Simulation summary

Q: What does DFT-PBEsol give for Hf2NaO6Sc (#25) (at 3 GPa)?
A: The effective mass of electrons is 0.77 m_0.

Task: estimate the DFT-PBEsol result for CaS3V (#99) (FM spin arrangement) (remark: doubtful: it includes the strain energy of another functional's geometry).
Answer: enthalpy of formation -1.1 eV per atom

Task: estimate the rev-vdW-DF2 result for Cr2PBr2I (Pmm2) (+3% shear strain between [100] and [001]).
Answer: total magnetic moment per atom 1.0 Bohr magnetons per atom

Q: What does DFT-PBEsol give for WTiSi2 (Pm) (+0.8% uniaxial strain along [100])?
A: The longest Si–neighbour distance in the first coordination sphere is 2.659 Å and the mean transverse strain ε_trans is -0.205 %.

Q: What does LAK give for Bi2O8SbV (#82)?
A: The directionally averaged hole effective mass (harmonic mean) is 1.330 m_0.

Task: estimate the DFT-PBE result for BaO6PbRu2 (#44).
Answer: ρ 8.235 g/cc, mean NN distance 2.135 Å, unit cell dimension a 5.678 Å, cell parameter along the b axis 7.992 Å, c-axis lattice parameter 5.712 Å and average of the 5 shortest interatomic distances from the Ba site 2.718 Å

Q: What does DFT (r2SCAN) give for FeMn2O6Ta (#146)?
A: The total magnetic moment per atom is 0.5 Bohr magnetons per atom.

Q: What does PET-OMat-S (machine-learned potential) give for As4Ca4GaLi (#8)?
A: The incompressibility is 41 GPa.

Task: estimate the DFT (r2SCAN) result for As5Ga8P3 (#3).
Answer: enthalpy of formation -0.5 eV per atom

Q: What does DFT-PBEsol give for AlAuMn2 (#47) ((001) plane strained biaxially by -1.5%)?
A: The D(E) averaged from about 0.2 eV below to about 0.2 eV above EF is 0.807 states/eV per atom, the Fermi velocity averaged over the Fermi surface is 3.039 10⁵ m/s, the spin polarisation near the Fermi level is -43.74 %, the largest on-site spin moment is 2.843 Bohr magnetons, the strain energy is 4.372 meV/atom and the half-trace of the in-plane stress tensor (compression negative) is -3.215 GPa.

Task: estimate the PBE+U result for Gd3Pt8Sn3 (#58).
Answer: unit cell dimension a 9.419 Å, cell parameter along the b axis 13.27 Å and c-axis lattice parameter 4.538 Å

Q: What does SCAN give for wurtzite SiGe (P63mc)?
A: The computed minimum direct energy gap is 0.773 eV.